DFT results

MgCd3S3Se in R3m, neutral Cd vacancy (next to 1 S and 3 Se), 32-atom cell | LDA (remark: doubtful) | total spin magnetic moment of the cell: 0.251 Bohr magnetons | largest local spin magnetic moment μ_spin: 0.104 Bohr magnetons
MgCdSe2 in P63mc, Br substituting for Se (next to 1 Cd and 3 Mg), 25% Br | GGA-PBEsol (remark: doubtful) | total spin magnetic moment of the cell: 0.144 Bohr magnetons | largest local spin magnetic moment μ_spin: 0.012 Bohr magnetons
K2CdSiSe4 in I-4, Bi substituting for Cd, 1 in 4 | PBE+D3(BJ) | total spin magnetic moment of the cell: 1 Bohr magnetons | largest local spin magnetic moment μ_spin: 0.860 Bohr magnetons
normal spinel magnesium gallate, neutral Ga vacancy (V(Ga)), 28-site supercell | PBE+D3 | total spin magnetic moment of the cell: 3 Bohr magnetons | largest local spin magnetic moment μ_spin: 0.275 Bohr magnetons
LaOH in P4/nmm, tetragonal, N at the O position (N(O)), 12.5% N doping | revTPSS | total spin magnetic moment of the cell: 1 Bohr magnetons | largest local spin magnetic moment μ_spin: 0.483 Bohr magnetons
ordered W₀.₄Mo₀.₆S₀.₆Se₁.₄ in Cm, monoclinic, Cl at the S position (Cl(S)) (site 3 of 3), substitution level 1/6 | PBEsol0 (remark: doubtful) | total spin magnetic moment of the cell: 0.500 Bohr magnetons | largest local spin magnetic moment μ_spin: 0.289 Bohr magnetons
GeSi5N8 in I-4, Sb substituting for Si (site 2 of 2), 1 in 10 | r²SCAN+D3(BJ) | total spin magnetic moment of the cell: 1 Bohr magnetons | largest local spin magnetic moment μ_spin: 0.156 Bohr magnetons
2H-copper indium oxide in P6₃/mmc, hexagonal, neutral Cu vacancy (V(Cu)), 32-site supercell | PBEsol+U | total spin magnetic moment of the cell: 1 Bohr magnetons | largest local spin magnetic moment μ_spin: 0.149 Bohr magnetons
layered LiCoO2 in R-3m, neutral Co vacancy, 28-atom cell | GGA-PBEsol | total spin magnetic moment of the cell: 3 Bohr magnetons | largest local spin magnetic moment μ_spin: 0.341 Bohr magnetons
MgScAlO₄ in R3m, rhombohedral, neutral Mg vacancy (V(Mg)), +0.5% biaxial epitaxial strain on (0001) (ordered-phase indexing), 28-atom simulation cell | GGA-PBE | total spin magnetic moment of the cell: 2 Bohr magnetons | largest local spin magnetic moment μ_spin: 0.338 Bohr magnetons
Ge2SiN4 in I-42d, Sb substituting for Ge, 1 in 8 | LDA (remark: doubtful) | total spin magnetic moment of the cell: 0.089 Bohr magnetons | largest local spin magnetic moment μ_spin: 0.014 Bohr magnetons
LaYNb₂O₈ in C2, monoclinic, H at the O position (H(O)) (site 1 of 4), 6.25% H doping | GGA-PBEsol (remark: doubtful) | total spin magnetic moment of the cell: 1 Bohr magnetons | largest local spin magnetic moment μ_spin: 0.439 Bohr magnetons
layered hexagonal aluminum nitride, O at the N position (O(N)), substitution level 1/24 | r²SCAN (remark: doubtful) | total spin magnetic moment of the cell: 0.259 Bohr magnetons | largest local spin magnetic moment μ_spin: 0.008 Bohr magnetons
HfWO5 in Pmma, neutral W vacancy, 28-atom cell | GGA-PBE | total spin magnetic moment of the cell: 6.002 Bohr magnetons | largest local spin magnetic moment μ_spin: 0.907 Bohr magnetons
ordered InTe₀.₂₅Se₀.₅S₀.₂₅ in P3m1, trigonal, Br at the S position (Br(S)), substitution level 1/4 | LDA (remark: doubtful) | total spin magnetic moment of the cell: 0.001 Bohr magnetons | largest local spin magnetic moment μ_spin: 0.000 Bohr magnetons
GeSi₂N₄ in Pm, monoclinic, C at the N position (C(N)) (site 2 of 8), 12.5% C doping | r²SCAN (remark: doubtful) | total spin magnetic moment of the cell: 0.111 Bohr magnetons | largest local spin magnetic moment μ_spin: 0.053 Bohr magnetons